Simulation summary

Q: What does TASK on r2SCAN geometries give for R3m InGaZnO4 with 11.1% of the Ga atoms replaced by Ta (1.4×10²¹ cm⁻³) (gallium and zinc occupying different crystal layers, neutral dopant superlattice, r2SCAN cell parameters of the undoped host, site symmetry m (Cs), SOC excluded) (remark: not checked against measurements; another form is close in energy, and other methods may prefer it)?
A: The mean energy of the lowest Ta d resonance in the conduction band relative to the VBM is 4.50 eV, the onset of the lowest Ta d-derived states in the conduction band above the valence band maximum is 4.33 eV, the top of the lowest resonant Ta d band in the CB, measured from the VBM is 4.55 eV, the filling of the lowest tantalum d level in the conduction band is 1 % and the localization on Ta of the lowest Ta d level in the CB is 66 %.